Formula & System & Functional & Remark & E_TS relative to the separated reactants [eV] & Surface reaction barrier starting from the adsorbed state [eV] & Change in transition-state energy on inhibition, inhibited minus uninhibited, most favourable site on each surface [eV] \\
\hline
non-crystalline SiO2 with 4.1 surface OH groups per square nanometer & reaction O-H* + Ti(NMe2)4 → O-Ti(NMe2)3* + HNMe2 (Ti(NMe2)4 = tetrakis(dimethylamido)titanium) at a full inhibitor layer of bis(dimethylamino)dimethylsilane (bound by SiMe2(NMe2)2 + H* → SiC4H12N* + C2H7N; 2.1 per nm²), in-plane cell area 1.45 nm² & optB88-vdW//r²SCAN+rVV10 & not checked against measurements; an unconfirmed saddle; one patch of a glass that a learned potential made; the slab has a lower form & -0.40 & 0.57 & 1.24 \\